Simulation summary

When LaZnAs2 (P4/nmm) is calculated with hybrid DFT (HSE06) (remark: doubtful: it includes the strain energy of another functional's geometry), the formation energy is -0.9 eV/atom. When Cr2AgS4 (C2/m) is calculated with DFT (r2SCAN), the DOS near EF (about ±0.2 eV) is 0.363 states/eV per atom, the DOS spin polarization near EF is 69.05 % and the largest atomic spin magnetic moment is 2.844 μ_B. We ran rVV10 on InS (R-3m) and found that its harmonic mean of the directional hole effective masses is 0.133 m0. When Ca3Pd2Sn3(010) (C2/m) (6.9 Å slab) is calculated with DFT-PBEsol, the DOS near EF (about ±0.2 eV) is 0.565 states/eV per atom. We ran HISS+SOC on a slab cut parallel to the (110) plane of Hf2ZnIn (ca. 8 Å thick, outermost indium exchanged for aluminum) and found that its calculated bandgap is 0.0 eV. We ran hybrid DFT (HSE06) on a neutral N interstitial (N_i) in Y3PdAuAgIn3 (P3) (supercell size: 27 atoms) and found that its DOS near EF (about ±0.4 eV) is 0.336 states/eV per atom. When the (001) surface of SrPdP (P213) (12.7 Å film) is calculated with hybrid DFT (HSE06) (remark: doubtful: it includes the strain energy of another functional's geometry), the surface energy per unit area is 0.9 J/m^2. We ran hybrid DFT (HSE06) on a neutral missing Sb atom (v_Sb) (next to 3 Cu) in Sr2NiCuSb2 (P-6m2) (supercell size: 24 atoms) (remark: doubtful) and found that its DOS near EF (about ±0.4 eV) is 0.191 states/eV per atom. We ran r²SCAN+D3(BJ) on a sheet of Ca2HgBr6 (C2/m) (3 layers) and found that its cleavage energy Ecl is 0.2 J/m^2. When SrPb2Se3 (Immm) is calculated with DFT (r2SCAN), the Voigt–Reuss–Hill shear modulus is 27.49 GPa, the Young's modulus (Voigt–Reuss–Hill average) is 69.53 GPa, the Poisson's ratio (Voigt–Reuss–Hill average) is 0.265, the polycrystalline longitudinal sound velocity is 3.553 km/s, the vt (polycrystal) is 2.010 km/s and the θD from the mean sound velocity is 214.1 K. When ordered PdIn0.75Al0.25(110) (P4/mmm) (4.4 Å slab) is calculated with HSE12 (remark: doubtful), the DOS near EF (about ±0.2 eV) is 0.347 states/eV per atom. We ran r²SCAN+SOC on a neutral missing C atom (v_C) (next to 3 Ti and 3 W) in Ti4WC4N (R-3m) (supercell size: 40 atoms) and found that its DOS near EF (about ±0.4 eV) is 0.295 states/eV per atom. We ran DFT (r2SCAN) on a slab cut parallel to the (100) plane of ScMnSi (film thickness ~8 Å, plane indexed on the ordered lattice, Cr replacing the outermost Mn atoms) and found that its work function φ is 3.7 eV. We ran DFT-PBEsol on YCoGe2 (Cmcm) and found that its formation energy is -0.7 eV/atom. When Pb substituting for In in AgZnInSe3 (Cm) (1 in 6) is calculated with hybrid DFT (HSE06), the calculated widest DOS gap near the Fermi level EF is 0.799 eV and the calculated energy of the lowest unoccupied state relative to the highest occupied state is 0.000 eV. We ran rev-vdW-DF2 on BaPdAsO5 (C2/c) and found that its calculated widest DOS gap near the Fermi level EF is 1.151 eV and its calculated energy of the lowest unoccupied state relative to the highest occupied state is 0.000 eV. When CuZnOS(11-20) (P3m1) (10.0 Å slab) is calculated with vdW-DF2, the DOS near EF (about ±0.2 eV) is 0.534 states/eV per atom. When MnRh3Al4 (P4/mmm) is calculated with DFT-PBEsol, the atomic volume is 13 Å³/atom. When the (010) surface of NbTi5C6 (C2/m) (9.2 Å film) is calculated with DFT-PBEsol, the work function φ is 3.9 eV. We ran DFT-PBEsol on CoPt3Ni3(010) (Imm2) (3.6 Å slab) and found that its surface energy per unit area is 2.4 J/m^2. We ran r²SCAN+rVV10 on a 2D slab of CdMn2Br6 (C2/m) (1-layer) and found that its cleavage energy Ecl is 0.2 J/m^2. We ran DFT (r2SCAN) on Sc substituting for Ti in TiPd2Au4 (C2/m) (1 in 4) and found that its substitutional energy is -1.0 eV. We ran rev-vdW-DF2 on a 2D slab of CrOCl (Pmmn) (1-layer) and found that its ionization energy is 5.8 eV. When Pd6SnSb2(10-10) (P-62m) (12.9 Å slab) is calculated with hybrid DFT (HSE06), the calculated bandgap is 0.0 eV.